First-principles data

Formula  Symmetry  Case  Functional  Remark  Result
GaN(0001) with an Cl to top-Ga ratio of 3:4  -  one impact of a neutral 15 eV Ar atom, incident along the normal, aimed at a point 0.1 Å from the middle of the widest gap between the top atoms, on a line that passes 0.89 Å from Ga 0.1 Å below the top and 0.96 Å from N 0.7 Å below the top, slab at 0 K  r2SCAN molecular dynamics  one trajectory, not a mean  max. Ar depth relative to the highest host atom (positive below, negative above) -1.00 Å; closest-approach distance r_min of the projectile to any chlorine atom 2.34 Å; closest-approach distance r_min of the projectile to any gallium atom 1.81 Å; closest-approach distance r_min of the projectile to any nitrogen atom 2.19 Å; maximum N recoil energy in the slab 0.40 eV; maximum Ga recoil energy in the slab 2.48 eV
H_i point defect near the interface of a-Al2O3 on a-Si3N4  -  4.0 Å into the amorphous Si3N4 from interface 2, bonded to 1 N at charge +1, bonded to 1 N at charge -1  hybrid DFT (HSE06)  one site in one model; the H stays a proton, with its electrons on the stack's own atoms; this method missed its lab check  (+1/-1) charge transition level above the a-Si3N4 VBM 2.86 eV; (+1/-1) charge transition level below the CBM of amorphous Si3N4 1.58 eV; (+1/-1) charge transition level above the a-Al2O3 VBM 4.99 eV; (+1/-1) charge transition level below the CBM of amorphous Al2O3 0.45 eV
vanadium(III) nitride  P-6m2  migration of the indium interstitial  PBEsol on r2SCAN geometries  not checked against measurements  migration barrier within the (001) plane 2.01 eV; 3D migration barrier 2.68 eV; dissolution energy of In at the rate-limiting saddle point (reference: bulk indium) 17.83 eV
aqueous-phase reaction of HF2⁻ with Si(SiH3)F2-SiH3 (Si cluster model) that breaks the Si-Si bond  -  6 further explicit waters, etchant at 1 mol/L, associative path  ωB97M-V/SMD//B3LYP-D4  this method missed its lab check; in ωB97M-V/SMD it lies below a neighboring minimum, so is no barrier from that side  free energy of TS4 (2 hydrogen transfers) relative to the isolated reactants at 25 °C 21.6 kJ mol⁻¹
reaction Ir(EtCp)(cod)* + H* → Ir(cod)* + EtCpH* on Ir(211)  -  EtCpH: 1-ethylcyclopentadiene, cod: 1,5-cyclooctadiene  RPBE//rev-vdW-DF2  an adsorbate's ring lies on the surface, and has nearly left its metal; the saddle is only one stage's, and another may be higher; the barrier may be far too high, as the path may not begin at the reactant's lowest pose; DFT didn't follow the whole path  ETS − EIS, with the reactants adsorbed separately as the initial state 1.43 eV
zincblende indium monoarsenide  -  W_In, charge +1, 2 unpaired electrons, no free-carrier scattering  HSE06 (partly with r2SCAN force constants) + T-matrix and Boltzmann transport  the same calculation in r2SCAN missed its lab check on dopants that give free carriers; the defect's scattering is probably a little low; leaves out scattering by the defect's spin or reorientation  number density of defects degrading the 300 K lattice thermal conductivity by 10% 2.6e+19 cm⁻³; number density of defects degrading the 300 K lattice thermal conductivity by 50% 3.8e+20 cm⁻³
polar orthorhombic Hf0.5Zr0.5O2 (space group Pca2₁)  -  (011) film at -1% biaxial strain, one quasi-random Hf16Zr16O64 cell, uniform polarization reversal with the polar and spacer layers swapping roles  DFT-PBEsol  not checked against measurements  ferroelectric switching barrier 56.4 meV per formula unit; switched charge density along c divided by two (Ps) 56.4 μC/cm²
amorphous mixed oxide of indium, gallium and zinc in the atomic proportions 5:1:6  -  Ga atom (with a share of the trapped electrons; neighbours O at 1.87, 1.93 and 2.10 Å; H at 1.82 Å; nearest metal In at 2.77 Å; 1.59 Å from the defect) at an O vacancy holding one H (charge -1; as H on metal; the missing O was bonded to 2 In and 1 Ga; nearest metals Ga at 1.6 Å, In at 1.7 Å, In at 2.4 Å, Zn at 3.3 Å and Zn at 3.7 Å)  DFT (r2SCAN)  not checked against measurements; a learned potential made the glass; it may ionize in a larger cell; metals trap two of the electrons, and in HSE06 such forms are almost never as stable as charge +1; without the cell's charged background, about 0.2 eV higher per unit of positive charge; with the core hole its sign may differ  initial-state Ga 1s core-level binding energy shift relative to the Ga average in the defect-free film 0.29 eV; change in the atom's initial-state Ga 1s binding energy on introducing the defect 0.23 eV